Computed values

formula & symmetry & case & theory & remark & result \\
\hline
orthorhombic N3 Nb1 Ti1 Zr1 & Imm2 & - & WC & doubtful: it includes the strain energy of another functional's geometry & formation energy -1.89 eV/atom \\
rhombohedral Li2 Nb1 O6 Ta1 (11-20) surface & R-3 & 7.8 Å thin film & HSE06@PBE & - & calculated band gap 4.61 eV \\
GeSi5N8 & I-4 & neutral Si vacancy (site 1 of 2), 28-atom cell & LDA & - & mean outward shift of the defect site's first shell of neighbours 0.111 Å; largest shift of a host atom 0.188 Å \\
L10 PdNi (110) surface & - & 7.5 Å thin film & RPBE & - & work function 4.75 eV \\
monoclinic In2 N5 Sc3 & C2/m & - & r²SCAN & doubtful: it includes the strain energy of another functional's geometry & formation energy -1.28 eV/atom \\
PdF2-type magnesium fluoride (001) surface & - & 4.9 Å thin film & GGA-PBEsol & - & ionization potential 8.33 eV \\
orthorhombic C2 Nb1 Ti3 & Imm2 & - & WC & doubtful: it includes the strain energy of another functional's geometry & formation energy -0.69 eV/atom \\
orthorhombic Mo1 Si6 W2 (001) surface & C222 & 6.6 Å thin film & GGA-PBE & - & work function 4.35 eV \\